Calculated properties

clean α-Al2O3(0001) surface, ordered monolayer of the alcohol C18H38O (R-OH → RO* + H*, R = octadecyl, H* on a surface anion) | r2SCAN+rVV10 on rev-vdW-DF2 geometries (remark: this kind of calculation missed its lab check) | packing density with the lowest energy per molecule (out of 2.56, 3.41 and 5.11): 3.41 molecules/nm²
clean Cu(111) single-crystal surface, ordered monolayer of the phosphonic acid C12H27O3P (R-PO(OH)2 → RPO3* + H2, R = dodecyl) | rev-vdW-DF2 (remark: this kind of calculation missed its lab check; at one density or more, includes a rearrangement of the surface; at one density or more, without spin, though the layer may be magnetic) | packing density with the lowest energy per molecule (out of 3.64, 4.55 and 5.21): 4.55 molecules/nm²
uncoated Cu2O(111) substrate, ordered monolayer of the sulfonic acid C4H10O3S (R-SO3H → RSO3* + H*, R = butyl, H* on a surface anion) | optB88-vdW on rev-vdW-DF2 geometries (remark: this kind of calculation missed its lab check; a non-stoichiometric surface may be more stable; at one density or more, not every molecule is bonded to the surface; at one density or more, protons moved, so the layer isn't quite the equation's product; at one density or more, includes a rearrangement of the surface) | packing density with the lowest energy per molecule (out of 3.23 and 4.84): 3.23 molecules/nm²
(-111) face of bare monoclinic HfO2, ordered monolayer of the thiol C10H5F17S (R-SH → RS* + H*, R = 1H,1H,2H,2H-perfluorodecyl, H* on a surface anion) | BEEF-vdW on rev-vdW-DF2 geometries (remark: this kind of calculation missed its lab check; at one density or more, protons moved, so the layer isn't quite the equation's product) | packing density with the lowest energy per molecule (out of 2.29 and 3.44): 2.29 molecules/nm²